First-principles data

Formula	Space group	System	Theory	Remark	Energy of substitution [eV]
InGaAl2N4	P-42m	Mg substituting for In, 1 in 4	PBE	-	-0.27
trigonal Al$_{2}$NP	P3m1	Se$_{\mathrm{P}}$, 1 of 9 replaced	PBEsol	doubtful	0.11
monoclinic ordered In$_{0.4}$Ga$_{0.4}$Al$_{0.2}$As	Cm	Cd$_{\mathrm{In}}$ (site 1 of 2), 1 of 6 replaced	PBEsol	-	0.67
hexagonal ordered Ge$_{1.5}$Si$_{1.5}$N$_{4}$	P$\bar{6}$	O$_{\mathrm{N}}$ (next to 3 Ge), 1 of 16 replaced	SevenNet-0 (machine-learned potential)	-	-1.76
hexagonal Rb$_{3}$Cl$_{2}$Br	P$\bar{6}$m2	S$_{\mathrm{Br}}$, 1 of 4 replaced	PET-OMat-S+D3(BJ) (machine-learned potential)	-	2.92
trigonal Hf$_{2}$ZrCN$_{2}$	P3m1	B$_{\mathrm{C}}$, 1 of 4 replaced	PET-MAD-S 1.6 (machine-learned potential)	-	0.98
Ca$_{2}$CuO$_{2}$Br$_{2}$	-	S$_{\mathrm{Br}}$ in a sheet, 1 of 8 replaced	optB88-vdW	doubtful: it includes the strain energy of another functional's geometry	1.75
WMo3S8	Pmm2	Sc substituting for Mo (site 2 of 3), 1 in 6	PBE+D3(BJ)	-	0.70
monoclinic YNbSe$_{4}$	P2/m	W$_{\mathrm{Nb}}$, 1 of 4 replaced	LDA	doubtful: it includes the strain energy of another functional's geometry	1.85
TeSe5	P1	Bi substituting for Se (site 3 of 5), 1 in 25	PBE	doubtful: it includes the strain energy of another functional's geometry	-0.19
LuVS4	I41/amd	Mo substituting for V, 1 in 6	SevenNet-l3i5 (machine-learned potential)	-	0.74
tetragonal ZrGeO$_{4}$	P4/nbm	In$_{\mathrm{Ge}}$, 1 of 4 replaced	PBE	doubtful: it includes the strain energy of another functional's geometry	2.22
In2AsP	P-4m2	C substituting for P (site 1 of 2), 1 in 6	PBEsol	-	3.33
rhombohedral ordered Sn$_{0.25}$Ge$_{0.125}$Si$_{0.625}$	R3m	Bi$_{\mathrm{Si}}$ (next to 4 Si), 1 of 20 replaced	PBEsol	-	0.95
trigonal HfMoCN	P3m1	Na$_{\mathrm{Hf}}$, 1 of 9 replaced	PET-OMat-S (machine-learned potential)	-	3.16
monoclinic Hf$_{5}$C$_{2}$N$_{3}$	C2/m	O$_{\mathrm{C}}$, 1 of 6 replaced	PBE	doubtful: it includes the strain energy of another functional's geometry	-3.06
hexagonal MoSeTe	P6$_{3}$mc	Sb$_{\mathrm{Se}}$, (0001)-oriented, in-plane biaxial strain of +1%, 1 of 8 sites doped	LDA	-	1.71
rhombohedral ordered Ga$_{0.8}$Al$_{0.2}$As	R3m	Sn$_{\mathrm{Ga}}$ (site 4 of 4), 1 of 16 replaced	PET-OMat-S (machine-learned potential)	-	0.86
tetragonal Mn$_{3}$Fe$_{3}$Co$_{2}$	P$\bar{4}$m2	vanadium dopant on a Mn site (next to 4 Fe and 4 Mn), 1 of 12 replaced	PBEsol	doubtful	-0.77
monoclinic TiTaGe$_{2}$Si$_{2}$	C2	Hf$_{\mathrm{Ta}}$, 1 of 6 replaced	PBE	doubtful: it includes the strain energy of another functional's geometry	-0.42
rhombohedral RbCl	R$\bar{3}$m	Se$_{\mathrm{Cl}}$, (111)-oriented, in-plane biaxial strain of +1%, 1 of 16 sites doped	PBE+D3(BJ)	doubtful: it includes the strain energy of another functional's geometry	3.60
Janus SnSSe	P3m1	P$_{\mathrm{S}}$, 1 of 9 replaced	SevenNet-l3i5+D3(BJ) (machine-learned potential)	-	1.53
orthorhombic TaW$_{3}$Si$_{8}$	Fmmm	As$_{\mathrm{Si}}$ (next to 5 Si and 5 W), 1 of 16 replaced	WC	doubtful: it includes the strain energy of another functional's geometry	1.00
trigonal In$_{2}$NAs	P3m1	S$_{\mathrm{N}}$, 1 of 9 replaced	r2SCAN	doubtful: it includes the strain energy of another functional's geometry	-2.33